First-principles data

Formula; Symmetry; Case; Method; Remark; Result
Sr2TeS; R-3m; holes; r2SCAN+SOC; -; largest ratio of power factor to scattering time at 900 K with a thermopower of at least 100 μV/K in magnitude 18 ×10¹⁰ W/(m K² s)
BaCuO₇P₂; P1̄; at T = 300 K; r²SCAN; -; "median mean free path of heat-carrying phonons 12 nm; median v_g of heat-carrying phonons 2.3 km s⁻¹; median relaxation time τ of the heat carriers 4.9 ps"
Al₆Cd₄O₁₂S; I4̄3m; -; r²SCAN; signs depend on the cell's orientation; SHG coefficient d14 -0.81 pm/V
Ag₂Se₄SnSr; I222; -; r2SCAN and r2SCAN+rVV10; -; highest polar longitudinal optical phonon frequency 251 cm-1
barium chlorapatite (Ba₅ClO₁₂P₃); -; -; r²SCAN; -; static relative permittivity 10.1
CrN; I41md; -; r²SCAN; -; nearest-neighbour bond length d(Cr–N) 2.04 angstrom
GeHoLi; P6̄2m; -; r²SCAN; -; "wavenumber shift per unit pressure of the highest-lying mode 9.4 cm-1/GPa; Grueneisen coefficient of the highest-lying vibrational mode 1.54; minimum mode Grüneisen parameter for frequencies at or above 50 cm-1 0.8; bulk modulus of elasticity 65 GPa"
Fe₃Sn₄; C2/m; -; PBEsol; -; "ħω_p for each spin channel 1.8 eV; single-spin density of states at the Fermi energy 0.35 per eV per atom; electron–phonon coupling constant λ for each spin channel 0.39; λ_tr (each spin) 0.39"